Q: What does r2SCAN with a full core hole give for an O atom (of a hydroxyl; neighbours Zn at 2.01 Å (which has 4 O), In at 2.17 Å (5 O); H at 0.968 Å; 0.97 Å from the defect) at interstitial H (charge +1; as a hydroxyl; nearest metals Zn at 2.4 Å, In at 2.7 Å, In at 2.8 Å, In at 3.0 Å and In at 3.5 Å) in amorphous In-Zn oxide (In:Zn = 5:1) (remark: such values missed their lab check; a learned potential made the glass)?
A: The change in oxygen K-edge X-ray absorption onset energy from that of the same atom without the defect is 2.06 eV and the O K-edge absorption centroid shift relative to the same atom without the defect is 0.80 eV.